Calculated properties

BaMn₃(PO₄)₃ (space group Imma, no. 74)
functional: r2SCAN+U
elastic constant (C11): 187 GPa
elastic constant (C12): 84.2 GPa
elastic constant (C13): 62.1 GPa
elastic constant (C22): 151 GPa
elastic constant (C23): 59.1 GPa
elastic constant (C33): 190 GPa